First-principles data

Chevrel-phase LaMo6Se8 by r²SCAN (remark: the magnetic order is undecided) -> magnetic moment 0.05 μB per atom
Cs2ThSe3 (space group P21/m) by HSEsol -> magnetic moment 0.00 μB per atom
tetragonal LaC2 by r2SCAN+rVV10 -> magnetic moment 0.00 μB per atom
K2SeS4 (space group C2/m) by HSE06+D3 -> magnetic moment 0.00 μB per atom
Ba2Sc5Pt4Sb5S2 (space group I-4m2) by r²SCAN -> magnetic moment 0.00 μB per atom
TcSn15Ge31Si16O (space group P1) by r²SCAN (remark: the magnetic order is undecided) -> magnetic moment 0.05 μB per atom
SiAsSe (space group Pnna) by r2SCAN+rVV10 -> magnetic moment 0.00 μB per atom
Zr3Ni2Zn (space group Fd-3m) by r²SCAN (remark: the magnetic order is undecided) -> magnetic moment 0.18 μB per atom
ZnNiPt3O8 (space group R-3m) by r2SCAN+U -> magnetic moment 0.00 μB per atom
Sr15LuCu31PdO32 (space group Pm) by B3LYP -> magnetic moment 0.00 μB per atom
rock-salt SrO (space group Fm-3m) by r2SCANh -> magnetic moment 0.00 μB per atom
(H3O)8HgSn3Cl24·32H2O (space group P-1) by r2SCAN+rVV10 (remark: the magnetic order is undecided) -> magnetic moment 0.01 μB per atom
HfTaSi (space group P-62m) by r²SCAN -> magnetic moment 0.00 μB per atom
AgCuCdGaS4 (space group I-4) by r²SCAN (remark: the magnetic order is undecided) -> magnetic moment 0.09 μB per atom
LaNiSi (space group I41md) by r²SCAN -> magnetic moment 0.00 μB per atom
SiS2 (space group P42/nmc) by r²SCAN -> magnetic moment 0.00 μB per atom
CuMnCrO4 (space group Imma) by r2SCAN+U -> magnetic moment 0.86 μB per atom
MgSbF5 (space group P21/c) by r²SCAN -> magnetic moment 0.00 μB per atom
Si5C5H2 (space group P-3m1) by r2SCAN+rVV10 -> magnetic moment 0.00 μB per atom
Ca7Bi2SiO6 (space group Cmcm) by r²SCAN -> magnetic moment 0.00 μB per atom
CsRh8Be2Al4Te2 (space group P4/mmm) by r²SCAN -> magnetic moment 0.00 μB per atom
Ca3Sc4O9 (space group C2/m) by r²SCAN -> magnetic moment 0.00 μB per atom
Zr33PdAu11C30 (space group P3) by r²SCAN -> magnetic moment 0.00 μB per atom
Co2GaN3 (space group Imm2) by r²SCAN -> magnetic moment 0.00 μB per atom